| crystal | case | theory | remark | molecular E_ads, negative for exothermic adsorption [eV] |
|---|---|---|---|---|
| bare W(110) | H2O adsorbed on a full inhibitor layer of aniline (bound by aniline → C6H6N* + ½ H2; 2.7 per nm²), 1.48 nm² cell | optB88-vdW//r2SCAN+rVV10 | r2SCAN+rVV10 missed its lab check on layers' densities and losses | -0.37 |
| amorphous InGaZnO4 surface bearing 6.9 OH groups per nm² | tricarbonyl(trimethylenemethane)ruthenium adsorbed on a full inhibitor layer of aniline (bound by aniline + OH* → C6H6N* + H2O; 4.3 per nm²), less one molecule per cell,, surface cell area 1.16 nm² | r2SCAN+rVV10 | not checked against measurements; one patch of a glass that a learned potential made; the slab has a lower form | -0.69 |
| amorphous SiO2 surface bearing 4.1 OH groups per nm² | hydridodimethylaluminium adsorbed on a full inhibitor layer of (dimethylamino)trimethylsilane (bound by SiMe3(NMe2) + H* → SiC3H9* + C2H7N; 2.8 per nm²), less one molecule per cell,, surface cell area 1.45 nm² | HSE06-D3(BJ)//r2SCAN+rVV10 | not checked against measurements; one patch of a glass that a learned potential made; the slab has a lower form | -0.98 |
| amorphous TiO2 with 4.1 OH per nm², carrying the product of O-H* + Mo(NtBu)2(NMe2)2 → O-Mo(NtBu)2(NMe2)* + HNMe2 | H2 adsorbed, 1.46 nm² cell | rev-vdW-DF2//r2SCAN+rVV10 | not checked against measurements; one patch of a glass that a learned potential made; the precursor's own reaction is doubtful | -0.11 |
| bare TiN(100) | tricarbonyl(trimethylenemethane)ruthenium adsorbed on a full inhibitor layer of phenol (bound by phenol → C6H5O* + ½ H2; 5.6 per nm²), 1.78 nm² cell | rev-vdW-DF2//r2SCAN+rVV10 | not checked against measurements | -0.36 |
| bare Ru(0001) | triisobutylaluminium adsorbed on a full inhibitor layer of butanethiol (bound by BuSH → C4H9S* + ½ H2; 5.7 per nm²), 1.57 nm² cell | rev-vdW-DF2//r2SCAN+rVV10 | not checked against measurements | -0.61 |
| amorphous Si3N4 with 4.3×10¹⁴ cm⁻² NH2 and 4.3×10¹⁴ cm⁻² NH | Mo(CO)6 adsorbed on a full inhibitor layer of octylphosphonic acid (bound by OctPO3H2 + NH2* → PC8H18O3* + NH3; 4.3 per nm²), less one molecule per cell,, surface cell area 1.16 nm² | r2SCAN+rVV10 | not checked against measurements; one patch of a glass that a learned potential made; the reference layer relaxed to a lower form; the slab has a lower form | -0.49 |
| amorphous Al2O3 with a surface F density of 7.2 nm⁻² | HfCl4 adsorbed on a full inhibitor layer of aniline (bound by aniline → aniline*; 0.9 per nm²), surface cell area 1.11 nm² | HSE06-D3(BJ)//r2SCAN+rVV10 | not checked against measurements; one patch of a glass that a learned potential made; the slab has a lower form | -1.47 |
| (2×1)-O/Mo(110) with 1/2 ML of O at 3-fold sites | MoF6 adsorbed, surface cell area 1.12 nm² | RPBE//r2SCAN+rVV10 | not checked against measurements; includes a rearrangement of the surface | -0.33 |
| pristine Cu(111) | Si(NCO)4 adsorbed on a full inhibitor layer of butanethiol (bound by BuSH → C4H9S* + ½ H2; 6.1 per nm²), less one molecule per cell,, surface cell area 1.48 nm² | optB88-vdW//r2SCAN+rVV10 | not checked against measurements | -0.95 |
| amorphous WO3 with 4.1 OH/nm² (native-oxide model for W) after O-H* + MoOF4 → O-MoOF3* + HF | H2 adsorbed, surface cell area 1.46 nm² | ωB97M-V//r2SCAN+rVV10 | not checked against measurements; one patch of a glass that a learned potential made; the precursor's own reaction is doubtful | -0.02 |
| clean C54-TiSi2(001) surface | tricarbonyl(trimethylenemethane)ruthenium adsorbed on a full inhibitor layer of bis(dimethylamino)dimethylsilane (bound by SiMe2(NMe2)2 → SiC4H12N* + C2H6N*; 1.3 per nm²), surface cell area 1.57 nm² | optB88-vdW//r2SCAN+rVV10 | not checked against measurements; includes a rearrangement of the surface; the adsorbed molecule has taken so much charge that it has all but reacted; the slab has a lower form | -1.43 |
| amorphous HfO2 surface bearing 6.7 OH groups per nm² | HfCl4 adsorbed on a full inhibitor layer of pinacolborane (bound by HBpin + H* → BC6H12O2* + H2; 3.3 per nm²), surface cell area 1.19 nm² | optB88-vdW//r2SCAN+rVV10 | not checked against measurements; one patch of a glass that a learned potential made | -0.59 |
| clean c-TaN(100), distorted | MoO2Cl2 adsorbed on a full inhibitor layer of bis(dimethylamino)dimethylsilane (bound by SiMe2(NMe2)2 → SiC4H12N* + C2H6N*; 1.3 per nm²), surface cell area 1.54 nm² | rev-vdW-DF2//r2SCAN+rVV10 | not checked against measurements; includes a rearrangement of the surface; its electronic state is in doubt; the ideal slab's distortion is peculiar to this cell | -4.51 |
| Si0.5Ge0.5(100) with OH on each dimer's Si and H on its Ge, on alternate sides of the row | MoCl5 adsorbed, surface cell area 1.22 nm² | HSE06-D3(BJ)//r2SCAN+rVV10 | not checked against measurements; its electronic state is in doubt; one random arrangement of the alloy | -1.77 |
| Cu2O(100) with bridging OH at an areal density of 5.6/nm², standing in for copper's native oxide | tetrakis(dimethylamido)hafnium adsorbed on a full inhibitor layer of acetylacetone (enol) (bound by Hacac + OH* → C5H7O2* + H2O; 2.8 per nm²), less one molecule per cell,, surface cell area 1.43 nm² | rev-vdW-DF2//r2SCAN+rVV10 | not checked against measurements | -0.89 |
| amorphous Ta2O5 with 4.7 OH per nm², carrying the product of O-H* + Mo(NMe2)4 → O-Mo(NMe2)3* + HNMe2 (with further changes of bonds) | H2 adsorbed, 1.27 nm² cell | r2SCAN+rVV10 | not checked against measurements; one patch of a glass that a learned potential made; the precursor's own reaction is doubtful; the slab has a lower form | -0.15 |
| (0001) face of AlN with NH2 on three quarters of the surface aluminum atoms and NH3 on the remainder, after MoO2Br2 converts one N-H* site to N-MoO2Br* with loss of HBr | H2 adsorbed, surface cell area 1.00 nm² | rev-vdW-DF2//r2SCAN+rVV10 | not checked against measurements; the polar slab has an unscreened field; the precursor's own reaction is doubtful | -0.08 |
| SiC (4H polytype, (0001) surface, one OH bound to each top Si) | bis(cyclopentadienyl)ruthenium adsorbed, surface cell area 0.98 nm² | optB88-vdW//r2SCAN+rVV10 | not checked against measurements; on the hexagonally stacked one of this polytype's two terraces | -0.65 |
| disordered RuO2 layer on Ru(0001), with 3.8 OH per nm² (a model of ruthenium's native oxide) | bis(ethylcyclopentadienyl)ruthenium adsorbed on a full inhibitor layer of acetic acid (bound by AcOH + OH* → C2H3O2* + H2O; 3.8 per nm²), less one molecule per cell,, 1.57 nm² cell | optB88-vdW//r2SCAN+rVV10 | not checked against measurements; a better pose may have been missed; its electronic state is in doubt; one patch of a glass that a learned potential made; the reference layer relaxed to a lower form | -1.13 |
| pristine Pt(111) | H2O adsorbed on a full inhibitor layer of ethanol (bound by EtOH → C2H5O* + ½ H2; 4.2 per nm²), surface cell area 1.67 nm² | optB88-vdW//r2SCAN+rVV10 | r2SCAN+rVV10 missed its lab check on layers' densities and losses | -0.67 |
| NH2/H-terminated Si(100)-(2×1) (one of each per dimer, all NH2 on the same side of the dimer row) | HfCl4 adsorbed on a full inhibitor layer of butanethiol (bound by BuSH + NH2* → C4H9S* + NH3; 3.4 per nm²), less one molecule per cell,, surface cell area 1.18 nm² | optB88-vdW//r2SCAN+rVV10 | not checked against measurements | -1.56 |